DFT results

crystal	symmetry	functional	remark	result
tetragonal Tb5Ga3	I4/mcm	r2SCAN meta-GGA	metallic, and in good metals electrons carry most of the heat	Pugh's ductility index (B/G) 1.77; longitudinal sound velocity 3.60 km/s; speed of sound (transverse waves) 2.04 km/s; mean sound velocity v_m 2.27 km/s; Debye temperature θ_D 228 K; theoretical minimum κ_L 0.49 W/mK
cubic TiFeCoGe	F-43m	r2SCAN meta-GGA	-	perceptual lightness L* 75; a* value 0.00; b* coordinate in CIELAB colour space -3; chroma in the CIE L*a*b* colour space 3
LiScNiPb	F-43m	r2SCAN meta-GGA	-	number of electrons in occupied 3d states per Sc atom 2.0; mean energy of the filled scandium 3d states measured from the valence band edge -1.84 eV; number of electrons in occupied 3d states per Ni atom 8.9; mean energy of the filled nickel 3d states measured from the valence band edge -1.86 eV; number of electrons in occupied 6s states per Pb atom 1.5; mean energy of the filled lead 6s states measured from the valence band edge -9.62 eV
Li4Fe3V3W2O16	P1	r2SCAN+U	-	magnetization 0.040 T
monoclinic C15H22O2	P21	r2SCAN+rVV10	-	m*_DOS (electrons) 8.9 m₀; conduction-band effective DOS at 300 K 6.7e+20 cm⁻³; energy offset of the second conduction band from the first 0.16 eV; effective hole mass 14 m₀; hole DOS effective mass 16 m₀; valence band effective density of states N_v at 300 K 1.6e+21 cm⁻³
orthorhombic Mg5VRh6	Cmmm	r2SCAN meta-GGA	-	optical absorption per unit volume of a small spherical particle in water between 400 and 700 nm 13 μm²/μm³; optical absorption per unit volume of a small spherical particle in water between 700 and 1350 nm 5.3 μm²/μm³
triclinic CrV3Sb2(PO4)6	P1	HSE06 hybrid DFT	-	calculated smallest valence-to-conduction band separation at the same k-point 3.06 eV; calculated E_gap with SO coupling 3.02 eV
UP2S7	Fddd	r2SCAN+rVV10	-	magnetization 0.091 T